Calculated properties

DFT (r2SCAN) gives IrRh3Ni (P-1) an abs(m_spin) on Ni (SOC) of 0.77 Bohr magnetons and a net spin moment with SOC of 1.50 μB per formula unit.
r2SCAN+rVV10 shifted to the HSE06 gap predicts that C30H48O (P1) has an energy at which direct absorption first reaches 1 per micrometre of 6.00 eV, a theoretical absorption edge offset above E_g of 0.94 eV, an energy at which direct absorption first reaches 10 per micrometre of 6.06 eV, an α_dir(589 nm) of 0.00 per μm and a maximum theoretical PV efficiency for a 0.5-micrometer-thick absorber (direct absorption only) of 0.0 %.
DFT (r2SCAN) predicts that Ni3ZnN (Pm-3m) has a 11 component of the elastic stiffness tensor in Voigt notation of 371 GPa, a 12 component of the elastic stiffness tensor in Voigt notation of 139 GPa and a 44 component of the elastic stiffness tensor in Voigt notation of 57.1 GPa.
r2SCAN+rVV10 shifted to the HSE06 gap predicts that Tl3K2Br5 (C2/m) has an energy at which direct absorption first reaches 1 per micrometre of 3.40 eV, a theoretical absorption edge offset above E_g of 0.21 eV, an energy at which direct absorption first reaches 10 per micrometre of 4.17 eV, an α_dir(589 nm) of 0.00 per μm and a maximum theoretical PV efficiency for a 0.5-micrometer-thick absorber (direct absorption only) of 1.5 %.